DFT results

- reaction HCl* → Cl* + H* on Si-terminated PtSi(011) (axes b < a < c) precovered with 10.1 Si per nm², in-plane cell area 1.58 nm²: rev-vdW-DF2 (remark: this method missed its lab check on clean surfaces' barriers) activation barrier from the adsorbed reactant 0.05 eV, reverse activation barrier from the separately adsorbed products 1.62 eV, energy of the transition state relative to the gas-phase reactant -0.29 eV, energy of the transition state less that on the clean surface, both relative to the gas -0.19 eV
- diamond cubic Si in Fd-3m, Au on Si's site next to interstitial Na, net spin 1 μB at charge +1 and 0 μB at charge 0: r²SCAN (remark: the spin is unsure; such energies were too low in their lab check) vertical emission energy if radiative (electron capture at charge +1) 0.52 eV, vertical photoionization energy (hole release from charge +1) 0.25 eV